crystal & space group & case & functional & result & experiment \\
\hline
CuSiAsS & R3m, no. 160 & - & r2SCAN shifted to the HSE06 gap & calculated blueshift of the absorption onset from the bandgap 0.49 eV; direct absorption onset at α = 10 μm⁻¹ 2.20 eV; direct absorption coefficient at 589 nm 3.7 per μm; ideal solar cell efficiency for a 0.5 μm thick absorber with direct absorption only 18.3 % & - \\
Cs4RbNp3O12 & Immm & - & DFT-r2SCAN & formation energy -2.7 eV atom⁻¹ & - \\
CuTe & C2/m, no. 12 & - & DFT-r2SCAN & average Bader volume per Cu atom 14.3 Å³; average Bader volume per Te atom 32.4 Å³ & - \\
UAs$_2$O$_6$ & C2/m, no. 12 & - & r2SCAN+rVV10 & m$_e$* 17.00 m_e & - \\
Ba2CoTeO6 & C2/m & - & r2SCAN+U & hole eff. mass (b direction) 4.5 m_e; hole mass along the a-axis 11 m_e & - \\
Cu$_2$Pt$_8$Ti & C2/m, no. 12 & - & DFT-r2SCAN & Ti 3d contribution to N(E$_F$) in states per eV per Ti atom 0.59; Pt 5d contribution to N(E$_F$) in states per eV per Pt atom 0.84; Cu 3d contribution to N(E$_F$) in states per eV per Cu atom 0.20 & - \\
Zn$_7$Ni$_3$ & C2/m, no. 12 & - & DFT-r2SCAN & formation energy -0.2 eV atom⁻¹ & - \\
BaPtAuBiSb & P21/m & - & r2SCAN+rVV10 & wavelength of the reflectance dip 540 nm; reflectivity at the dip 42 % & - \\
MnPt3O8 & R-3m & - & r2SCAN+rVV10 & in-plane (ab) electron effective mass 2.7 m_e; electron effective mass m$_e$* along the c direction 2.8 m_e & - \\
C$_{12}$H$_{14}$MoO$_3$Si & P$\bar{1}$, no. 2 & - & r2SCAN+rVV10 & average Bader volume per Mo atom 14.6 Å³; average Bader volume per H atom 6.7 Å³; average Bader volume per Si atom 4.5 Å³; average Bader volume per C atom 12.0 Å³; average Bader volume per O atom 20.0 Å³ & - \\
Bi$_6$SbO$_{12}$ & R$\bar{3}$, no. 148 & - & DFT-r2SCAN & DOS at the Fermi level (SOC included) 0.49 per eV per atom & - \\
Au$_5$GeBi & P4/mmm, no. 123 & - & DFT-r2SCAN & real part of the dielectric constant at a wavelength of 633 nm -10; imaginary dielectric function ε$_2$(633 nm) 24 & - \\
Mn$_3$PSe$_8$ & R$\bar{3}$m, no. 166 & - & r2SCAN+rVV10 & maximum sphere-projected spin moment 3.08 μB & - \\
Pt$_5$Rh$_3$ & P4/mmm, no. 123 & - & DFT-r2SCAN & ρλ along the worst axis 9.87 ×10⁻¹⁶ Ω m²; degree of spin polarization of the current -5 % & - \\
C$_{12}$H$_{10}$N$_2$O & Pc, no. 7 & - & r2SCAN+rVV10 & number of electrons in occupied 2p states per N atom 3.7; mean energy of the filled nitrogen 2p states measured from the valence band edge -5.03 eV & - \\
Al$_2$S$_3$ & R$\bar{3}$c, no. 167 & - & DFT-HSE06 & calculated bandgap energy 3.4 eV & Al2S3 (P61): band gap 4.1 eV \\
MoMnMg$_2$O$_6$ & P1, no. 1 & - & r2SCAN+U & atomic volume 11 Å³ per atom & - \\
Mg2SeBr2 & P-3m1 & - & r2SCAN+rVV10 shifted to the HSE06 gap & direct absorption onset at α = 1 μm⁻¹ 4.32 eV; calculated blueshift of the absorption onset from the bandgap 0.36 eV; direct absorption onset at α = 10 μm⁻¹ 4.86 eV; direct absorption coefficient at 589 nm 0.00 per μm; ideal solar cell efficiency for a 0.5 μm thick absorber with direct absorption only 0.0 % & - \\
Li2BaTiS4 & I-42m & - & r2SCAN + SOC & spin splitting of the valence band 0.00 meV; energy separation of the spin-split conduction bands 0.00 meV & - \\
Ga$_3$Mg$_9$La & C2/m, no. 12 & - & DFT-r2SCAN & B$_0$ 48 GPa & - \\
Zn$_6$Cu$_5$Ru & Immm, no. 71 & 99Ru Mössbauer spectrum & DFT-r2SCAN & Ru isomer shift relative to Ru metal -0.53 mm/s; Ru quadrupole interaction eQV_zz -0.21 mm/s; zz component of the Ru electric-field-gradient tensor in its principal axis system -2.72 ×10²¹ V/m²; ruthenium electric field gradient (EFG) asymmetry parameter 0.61 & - \\
Mg$_2$CaTeO$_6$ & R3, no. 146 & - & DFT-r2SCAN & B$_0$ 135 GPa & - \\
Ba2NCl & R3m & - & r2SCAN+rVV10 & energy above the convex hull 0.0 meV per atom; cohesion energy 4.30 eV atom⁻¹; calculated density 5.01 g/cc & - \\
Ga$_3$Pt$_{12}$Cr & P4/mmm, no. 123 & - & DFT-r2SCAN & maximum sphere-projected spin moment 3.04 μB & - \\